Computed values

Task: estimate the PBEsol result for the band of the bend of OH bonded to Hf and Zr (mixed with the Zr-O stretch of OH bonded to Hf and Zr; the 3rd highest in wavenumber of 3 such; one mode per cell) at the reacting site after the step Zr-O-H* + HfCl4 → Zr-O-HfCl3* + HCl (earlier: ZrCl4 binds at O-H and loses Cl as HCl, then H2O replaces the grafted group's Cl with OH, releasing HCl (three times)) on hydroxylated α-cristobalite SiO2(101) (single silanols, 4.9 OH/nm²) (1.6 nm² per periodic cell) (remark: not checked against measurements; the product may have lower forms).
Answer: infrared intensity (per cell, field normal to the surface) 69 km/mol